La<sub>2</sub>Pt<sub>3</sub>Al<sub>4</sub>Si<sub>2</sub> (010) [No. 65], Pt-terminated, with 2 Al, Pt and 2 Al beneath / r2SCAN / E<sub>vac</sub> − E<sub>F</sub> 4.4 eV
Ag<sub>2</sub>Al<sub>2</sub>TeSe<sub>3</sub> (001) [No. 5], Ag-terminated, with Te beneath, from the bulk band edges / r2SCAN+rVV10 / electron affinity 3.9 eV
C<sub>4</sub>H<sub>7</sub>ClN<sub>2</sub>Na<sub>2</sub>O<sub>4</sub>S [No. 74], S vacancy, host decomposition products as atomic reservoirs / r2SCAN+rVV10 with HSE06 band edges / defect formation energy ΔH<sub>D</sub>,q (q = +1, E<sub>F</sub> = E<sub>V</sub>) 1.76 eV / defect formation energy ΔH<sub>D</sub>,q (q = 0, E<sub>F</sub> = E<sub>V</sub>) 1.79 eV / defect formation energy ΔH<sub>D</sub>,q (q = -2, E<sub>F</sub> = E<sub>V</sub>) 9.69 eV
Ga2TeSe4 [I4/m], Se vacancy / r2SCAN+rVV10 with HSE06 band edges / trap level E<sub>t</sub> − E<sub>v</sub> (2+/0) 0.40 eV / trap depth E<sub>c</sub> − E<sub>t</sub> (2+/0) 1.80 eV / trap level E<sub>t</sub> − E<sub>v</sub> (0/-) 0.57 eV / trap depth E<sub>c</sub> − E<sub>t</sub> (0/-) 1.63 eV
Cd2Si2AsP3 [C2], (11-1) surface, ending in P over Cd, from the bulk band edges / HSE06 / electron affinity 3.7 eV
Ba<sub>2</sub>GdCl<sub>7</sub> (001) [No. 14], Cl-terminated, with Ba, Cl and Cl beneath, from the bulk band edges / r2SCAN+rVV10 / electron affinity 3.1 eV
MgZn<sub>2</sub>Se<sub>3</sub> [No. 9], interstitial Se, defect formation energy minimized over growth conditions / r2SCAN with HSE06 band edges (remark: further charges may be stable) / defect formation energy ΔH<sub>D</sub>,q (q = +2, E<sub>F</sub> = E<sub>V</sub>) 1.74 eV / defect formation energy ΔH<sub>D</sub>,q (q = +1, E<sub>F</sub> = E<sub>V</sub>) 1.60 eV / defect formation energy ΔH<sub>D</sub>,q (q = 0, E<sub>F</sub> = E<sub>V</sub>) 1.97 eV / defect formation energy ΔH<sub>D</sub>,q (q = -2, E<sub>F</sub> = E<sub>V</sub>) 7.52 eV
CaSc<sub>2</sub>O<sub>4</sub> [No. 227], Sc vacancy / HSE06 / trap level E<sub>t</sub> − E<sub>v</sub> (2-/3-) 1.57 eV / trap depth E<sub>c</sub> − E<sub>t</sub> (2-/3-) 4.00 eV